* Ga2Al2P3Sb [P3m1]: DFT-HSE06 C13 35.49 GPa, C33 169.0 GPa, C44 37.07 GPa, isotropic Poisson ratio (VRH) 0.252, hardness (Vickers, empirical estimate) 6.975 GPa, longitudinal wave velocity of the polycrystalline aggregate 6.075 km/s
* LuZnRbBr6 [P312, No. 149]: DFT-r2SCAN formation energy per atom -1.82 eV/atom
* RhRuZr2 [Fm-3m, No. 225]: SCAN density of states within about 0.2 eV of the Fermi energy 0.752 states/eV per atom, mean carrier speed at the Fermi energy 4.205 10⁵ m/s
* Ru2CaSrGe2 [P4mm, No. 99]: PET-OMAD-S (machine-learned potential) (remark: without LO-TO splitting) top zone-centre optical mode 260 cm-1
* Zn4MgSSe4 [R3m, No. 160], at 1.5 GPa: DFT-PBEsol static dielectric constant κ 9.3
* chalcopyrite ZnGeAs2 [I-42d, No. 122], +1.2% biaxial strain in the (001) plane: Hartree-Fock ΔE vs. the undeformed cell 2.499 meV per atom, average in-plane normal stress (+ tensile, − compressive) 1.385 GPa
* VTaB4 [Immm, No. 71]: DFT (LDA) (remark: doubtful: it includes the strain energy of another functional's geometry) formation energy per atom -0.73 eV/atom
* TiGaO [P4/nmm, No. 129]: DFT-r2SCAN density of states within about 0.2 eV of the Fermi energy 0.444 states/eV per atom
* HfZnS3 [R-3c, No. 167]: DFT-PBEsol formation energy per atom -1.12 eV/atom
* AuNaS2 [P4/mbm, No. 127]: vdW-DF (remark: doubtful: it includes the strain energy of another functional's geometry) formation energy per atom -0.53 eV/atom
* HfZr2S2Se4 [P3m1, No. 156], on the lattice of Zr2PtS2Se4: HISS calculated smallest direct gap 2.057 eV
* RbScSbH [P3m1]: SevenNet-0+D3(BJ) (machine-learned potential) bulk modulus 22 GPa
* InAu [P-1, No. 2]: DFT-HSE06 calculated band-gap energy 0.00 eV [expt.: InAu (phase not stated): band gap = 0 eV (a metal, no gap)]
* Pt2MoW [I4/mmm, No. 139]: vdW-DF-cx calculated band-gap energy 0.00 eV
* TiZrGe2O8 [Immm, No. 71]: DFT-PBEsol max. Γ phonon freq. (computed cell) 805.4 cm-1
* Zn3Cd2S3Te2 [R3m, No. 160]: SG4 formation energy per atom -0.45 eV/atom